First-principles data

At the r²SCAN level, Ba2CaC6O6N6 [R-3] shows an ab-plane hole mass of 5.2 m₀ and an effective hole mass along the crystallographic c axis of 26 m₀. According to r²SCAN, KRuIrO6 [P312] has a Ru quadrupolar coupling constant CQ (absolute value) of 75.7 MHz, a max. NQR freq. (Ru) of 22.7 MHz, a principal EFG component Vzz at the O site of 4.74 ×10²¹ V/m², an oxygen electric field gradient (EFG) asymmetry parameter of 0.69, an O quadrupolar coupling constant CQ (absolute value) of 2.93 MHz and a max. NQR freq. (O) of 0.817 MHz. According to r²SCAN, Ti2Ga2Al [P4/m] has a ΔHf of -0.49 eV/atom. According to r²SCAN, Ti8Ta [I4/mmm] has a Drude plasma frequency of 4.94 eV, a root mean square (RMS) electron velocity on the Fermi surface of 3.34 ×10⁵ m/s, a ρ0 × λ of 7.13 ×10⁻¹⁶ Ω m², a lowest plasma frequency ωp of 4.85 eV, a largest intraband plasma frequency of 5.10 eV and a ρλ product along the best axis of 6.67 ×10⁻¹⁶ Ω m². According to r²SCAN, Ra2ZnIrO6 [Fm-3m] has a mean combined spin moment of each Ir atom and the polarization it induces of 2.82 Bohr magnetons. At the HSE level, Ca2MgTeO6 [C2/m] shows a calculated Eg^dir of 5.16 eV, a calculated band gap including spin-orbit coupling of 5.03 eV and a calculated smallest direct gap including spin–orbit coupling (SOC) of 5.16 eV. At the r²SCAN level, Mg2Ni6C [P4/mmm] shows a cell volume per atom of 11.1 Å³/atom. According to r²SCAN with spin–orbit coupling, Pb2TiGeO6 [P4mm] has a r2SCAN gap with SOC of 2.21 eV.